Calculated properties

- rutile titanium dioxide (P4$_2$/mnm): RPA@r²SCAN energy relative to the anatase structure 2.54 meV/atom